- amorphous HfO2 with 6.7 OH groups/nm², surface Hf atom (bonded to 6 O, and to I of the adsorbate; 3.2 Å below the adsorbate-free surface's top heavy atom) beside reacted SiI4 (split into I3Si (on O) and I (on Hf)), adsorbate coverage of 0.84 per nm²: HSE06 ΔSCF on r2SCAN+rVV10 geometries (remark: its lab check passed, but had no case like this; one small patch, and a learned potential made the glass; other products may be lower; less sure for a transition metal in a compound) core-level Hf 4f7/2 binding-energy shift (relative to the substrate's own line) 0.34 eV